Within PET-OMat-S (machine-learned potential), Al2PAs (space group R3m) (+1% biaxial strain in the (0001) plane) is found to have a volume of 22.5 Å³/atom.